First-principles data

When BaCaPtAl (R3m, rhombohedral) is calculated with PET-MAD-S 1.6 (machine-learned potential), the E_form is -0.74 eV per atom.
We ran LDA on HfTeH₂ (R3m, rhombohedral) (remark: doubtful: it includes the strain energy of another functional's geometry) and found that its E_form is -0.68 eV per atom.
We ran PBEsol on Pb₂CrReO₆ (Fm3̄m, cubic) (remark: doubtful) and found that its E_form is -1.50 eV per atom.
We ran PBEsol on Sr₂Ni₄Mg₅Zn (Cmmm, orthorhombic) and found that its E_form is -0.05 eV per atom.
We ran WC on Mo₅Ag₂ (I4/mmm, tetragonal) (remark: doubtful: it includes the strain energy of another functional's geometry) and found that its E_form is 0.27 eV per atom.
When BaPb₄S₅ (Immm, orthorhombic) is calculated with HSE06, the E_form is -0.89 eV per atom.
When Ti₃GaC (Cmcm, orthorhombic) is calculated with r2SCAN, the E_form is -0.79 eV per atom.
When ZnInAsSe (R3m, rhombohedral) is calculated with r2SCAN, the E_form is -0.57 eV per atom.
When Hf₃ZrC₂Sn₂ (P3m1, trigonal) is calculated with HSE06 (remark: doubtful: it includes the strain energy of another functional's geometry), the E_form is -0.87 eV per atom.
When Sc2AsO (R-3m) is calculated with r2SCAN+D3(BJ), the E_form is -2.21 eV per atom.
We ran PET-OMat-S (machine-learned potential) on Ta₂Si (Pnma, orthorhombic) and found that its E_form is -0.51 eV per atom. In experiments on Ta2Si (tetragonal, I4/mcm), the formation enthalpy is -125.6 kJ/mol.
We ran MACE-MPA-0 (machine-learned potential) on PtNiZn₃ (C2/c, monoclinic) and found that its E_form is -0.35 eV per atom.
When Hf₄CoAg (P4/mmm, tetragonal) is calculated with PBEsol, the E_form is -0.19 eV per atom.
We ran SevenNet-0 (machine-learned potential) on Hf₂CN₄ (P3̄m1, trigonal) and found that its E_form is -1.20 eV per atom.
We ran r2SCAN on Mg2AgPd3Al4 (P1) and found that its E_form is -0.51 eV per atom.
We ran WC on CuSn₄ (Ccce, orthorhombic) (remark: doubtful: it includes the strain energy of another functional's geometry) and found that its E_form is -0.02 eV per atom.